First-principles data

Calculations on the NiTe2–ML ZrS2 interface with r²SCAN+rVV10 yield a rigid work of separation of 0.295 J/m^2, a sheet-to-surface distance of 3.30 Å, a work function Φ of the contact of 4.65 eV and a vacuum level shift on adding the 2D layer of 0.684 eV.